Computed values

## pseudomorphic Ag on bare WC(0001), ending in W, 3 monolayers
r2SCAN+rVV10 results
work function Φ: 4.26 eV
shortest distance between the first layer and substrate W atoms: 2.88 angstrom
Bader atomic charge averaged over the first layer: -0.18 e
absolute Hirshfeld spin moment per atom of the top layer: 0.00 μB
d-band centre of the outermost atomic layer, referenced to the Fermi energy: -4.44 eV

## wurtzite ZnO (P63mc), Cu on Zn's site next to interstitial H, charge +1, spin 1/2, about Cs symmetry, nucleus: Zn with 4 O at 1.96 to 2.02 Å, 3.04 Å from the atom with the most spin, mean of 2 alike
HSE06 hybrid DFT results
remark: the isotropic part lacks core polarization
isotropic hyperfine coupling constant of ⁶⁷Zn: -2.24 MHz
Zn-67 anisotropic HFCC A<sub>dip</sub> (A∥ = A<sub>iso</sub> + 2A_dip): -0.22 MHz

## gaseous GeFI, name: fluoroiodogermylene
CCSD(T)//ωB97X-D3(BJ) results
remark: not checked against measurements; probably a little low, as the bonds to iodine come out too short
EA (vertical): 1.17 eV
vertical detachment energy of the anion: 1.55 eV

## Al(N(CH3)2) adsorbed on Al/Ni-terminated NiAl(110) precovered with 6.4 O per nm², 0.94 nm² cell
optB88-vdW//rev-vdW-DF2 results
remark: the same calculation in rev-vdW-DF2 missed its lab check on clean surfaces; the search may have missed a lower arrangement of the layer
formation energy relative to Al(s), CH<sub>4</sub>(g), NH<sub>3</sub>(g) and H<sub>2</sub>(g): -0.24 eV
E<sub>ads</sub> − E<sub>ads</sub>(clean surface), positive if weaker: -0.74 eV